crystal, space group, system, functional, remark, result, observed
clausthalite (lead(II) selenide), -, -, hybrid DFT (HSE06), -, lattice parameter a 6.176 angstrom, a = 6.117 Å (cubic)
FeGeMn, "Pnma, orthorhombic", -, DFT (PBEsol), -, formation energy per atom -0.14 eV/atom, -
ordered Cd0.75Zn0.25Se, "Pm, monoclinic", -, DD-r2SCANH, -, calculated largest spacing between adjacent energy levels near the Fermi level 2.092 eV; calculated electronic gap between occupied and empty levels 2.092 eV, -
AlCa2Cu3Sn4, "P-4m2, tetragonal", -, PET-OMat-S (machine-learned potential), -, mean atomic volume 22.1 Å3/atom, -
ordered W0.75Mo0.25N, "Pmn21, orthorhombic", "neutral boron in an interstitial position (B_i), 32-atom host supercell, chemical potentials taken from the elemental phases", vdW-DF2, doubtful: it includes the strain energy of another functional's geometry, defect formation energy 3.97 eV, -
Mg2TiRh4In, P4/mmm, "neutral Rh vacancy, 32-atom cell", vdW-DF3-opt1, -, electronic DOS in a window of about ±0.4 eV centered on the Fermi energy 0.316 states/eV per atom, -
In2Al3Sb5, Imm2, "(010) surface, 11.1 Å film", DFT (PBEsol), -, CBM depth below vacuum 4.20 eV, -
TiSi2-type Al2Ru, -, "substitutional hafnium impurity at the aluminum site (Hf_Al), sublattice concentration 1/16", r2SCAN+D3(BJ), -, energy of substitution 1.69 eV, -
La2WO6, Pmn21, "(010) surface, 8.8 Å film", hybrid DFT (HSE06), -, calculated electronic band gap 4.63 eV, -
SrAuSi, P-6m2, "Ga substituting for Si, 1 in 8", DFT (r2SCAN), -, energy of substitution 0.08 eV, -
Cd2HgSeTe2, "Cm, monoclinic", "neutral cadmium vacancy (V_Cd) (next to 2 Se and 2 Te), 36-atom host supercell, chemical potentials taken from the elemental phases", PET-OMAD-S (machine-learned potential), -, defect formation energy 2.13 eV, -
Sc2In3Ga3N8, Cm, "neutral Sc vacancy (site 2 of 2), 32-atom cell", DFT (r2SCAN), "doubtful: the cell, or its vacuum, may be too small for this result", average outward breathing displacement of the defect's nearest neighbours 0.542 angstrom; maximum displacement of a host atom from its unrelaxed position 1.018 angstrom, -